Calculated properties

r²SCAN+U+rVV10 run on KVCl4 (#82) finished: electron effective mass = 8.40 mₑ
r²SCAN+rVV10 run on KAgCeCl6 (#163) finished: m_e* (DOS) = 43 mₑ, effective density of states in the conduction band at room temperature = 7e+21 cm^-3, E_CB2 − E_CB1 = 0.00 eV, m_h = 34 mₑ, DOS effective mass m*_DOS (holes) = 21 mₑ, effective density of states for holes at room temperature = 2.4e+21 cm^-3
r2SCAN meta-GGA run on TlGeF5 (#15) finished: m_e* (DOS) = 1.0 mₑ, effective density of states in the conduction band at room temperature = 2.5e+19 cm^-3, E_CB2 − E_CB1 = 0.80 eV, m_h = 4.0 mₑ, DOS effective mass m*_DOS (holes) = 8.7 mₑ, effective density of states for holes at room temperature = 6.4e+20 cm^-3
r2SCAN meta-GGA run on PdPt2Cu6 (#166) finished: maximum ρλ over the transport axes = 16.8 ×10⁻¹⁶ Ω m²
r2SCAN meta-GGA run on ZrTi12Sn3 (#47) finished: main component V_zz of the EFG tensor at Zr = 3.95 ×10²¹ V/m², EFG asymmetry (Zr) = 0.94, absolute value of the nuclear quadrupole coupling constant of zirconium = 16.8 MHz, highest Zr NQR frequency = 4.49 MHz
r2SCAN meta-GGA run on BaPb2Ti2O7 (#155) finished: ΔE(VB1–VB2) = 0.71 eV
r2SCAN meta-GGA run on Li4RhH4 (#87) finished: elastic constant C11 = 72.8 GPa, elastic constant C12 = 28.2 GPa, elastic constant C13 = 25.7 GPa, elastic constant C33 = 74.4 GPa, elastic constant C44 = 38.5 GPa, elastic constant C66 = 42.2 GPa
r2SCAN meta-GGA run on potassium metaarsenate (#19) finished: electron effective mass = 0.61 mₑ
r²SCAN+rVV10 shifted to the HSE06 gap run on magnesium selenide (#59) finished: direct optical absorption onset E_onset at 1 μm⁻¹ = 3.73 eV, theoretical absorption edge offset above E_g = 0.11 eV, direct optical absorption onset E_onset at 10 μm⁻¹ = 4.67 eV, direct absorption coefficient at 589 nm = 0.00 per μm, limiting efficiency of a 0.5-micrometre-thick solar cell based on the direct absorption spectrum = 0.6 %
r2SCAN meta-GGA run on ordered ScAs0.8P0.2 (#87) finished: L* value = 71, a* value = 0.00, CIELAB b* = 2, C* value in CIELAB color space = 2
r²SCAN+rVV10 run on BiPd2F8 (#12) (remark: metallic, and in good metals electrons carry most of the heat) finished: bulk-to-shear modulus ratio = 2.94, P-wave velocity V_P = 3.40 km s⁻¹, transverse acoustic velocity = 1.65 km s⁻¹, v_m = 1.85 km s⁻¹, Debye temp. = 226 K, minimum lattice contribution to the thermal conductivity = 0.63 W/m·K
r2SCAN meta-GGA run on Mn2Ni3Si (#194) finished: DOS at the Fermi level = 0.55 per eV per atom
r2SCAN meta-GGA run on Mg5Pd2 (#194) finished: elastic constant C11 = 95.7 GPa, elastic constant C12 = 48.9 GPa, elastic constant C13 = 52.4 GPa, elastic constant C33 = 108 GPa, elastic constant C44 = 32.7 GPa
r2SCAN meta-GGA run on VNiB2 (#62) finished: mean Bader effective charge Q_B of V = 1.35 e, mean Bader effective charge Q_B of Ni = -0.18 e, mean Bader effective charge Q_B of B = -0.59 e
r²SCAN + SOC run on Rb2TlTaS4 (I-4) finished: SOC-corrected r2SCAN band gap = 1.99 eV
r2SCAN meta-GGA run on AgHg2TcF6 (#10) finished: E_form = -1.75 eV/atom
r2SCAN meta-GGA run on Y3Sc (#187) finished: absorption cross section per unit volume of a small sphere in water from 400 to 700 nm = 19 μm²/μm³, absorption cross section per unit volume of a small sphere in water from 700 to 1350 nm = 5.8 μm²/μm³
HSE06 hybrid DFT run on brown phase BaNd2CuO5 (remark: 4f levels left out) finished: theoretical smallest valence-to-conduction band separation at the same k-point = 3.86 eV
r²SCAN+U run on Li6CrO5Br (#119) finished: E_hull = 7 meV atom⁻¹, density = 2.82 g/cm^3
r²SCAN+rVV10 run on PbWO4I (#12) finished: hole effective mass along b = 1.1 mₑ, hole eff. mass (2° from c) = 2.5 mₑ, hole effective mass at 2° from the normal to the bc plane = 26 mₑ
r2SCAN meta-GGA run on Hf3Ni2Zn (#123) finished: maximum ρλ over the transport axes = 11.1 ×10⁻¹⁶ Ω m²
r²SCAN+rVV10 run on Li3Y3USe8 (#166) finished: valence-band hole effective mass within the ab plane = 11 mₑ, c-axis hole effective mass = 29 mₑ
r2SCAN meta-GGA run on Li3Bi2PuSe6 (#12) finished: Pu spin moment magnitude (with SOC) = 4.65 Bohr magnetons
r2SCAN meta-GGA run on Zr2Ni3PtSi4 (#115) finished: L* value = 77, a* value = -2, CIELAB b* = 1, C* value in CIELAB color space = 3